Simulation summary

compound & symmetry & functional & result \\
\hline
CrRhTiO$_6$ & P4$_2$nm & r²SCAN+U & 3d orbital population per Cr atom (occupied states) 4.0; band center ε_3d − E$_F$ of occupied Cr states -3.07 eV; 4d orbital population per Rh atom (occupied states) 6.9; band center ε_4d − E$_F$ of occupied Rh states -3.48 eV; 3d orbital population per Ti atom (occupied states) 1.8; band center ε_3d − E$_F$ of occupied Ti states -4.15 eV \\
Sc5AgAu4 & P4/mmm & DFT-r2SCAN & 3d orbital population per Sc atom (occupied states) 1.9; band center ε_3d − E$_F$ of occupied Sc states -2.33 eV; 4d orbital population per Ag atom (occupied states) 9.7; band center ε_4d − E$_F$ of occupied Ag states -5.32 eV; 5d orbital population per Au atom (occupied states) 9.6; band center ε_5d − E$_F$ of occupied Au states -5.23 eV \\
GaSn2Bi & R3m & r²SCAN+rVV10 & 4s orbital population per Ga atom (occupied states) 1.3; band center ε_4s − E$_F$ of occupied Ga states -6.18 eV; 4p orbital population per Ga atom (occupied states) 2.1; band center ε_4p − E$_F$ of occupied Ga states -3.99 eV; 5s orbital population per Sn atom (occupied states) 1.5; band center ε_5s − E$_F$ of occupied Sn states -6.81 eV \\
ZrRhIrSn & I-4m2 & DFT-r2SCAN & 5s orbital population per Sn atom (occupied states) 1.3; band center ε_5s − E$_F$ of occupied Sn states -9.13 eV; 5p orbital population per Sn atom (occupied states) 2.8; band center ε_5p − E$_F$ of occupied Sn states -4.51 eV \\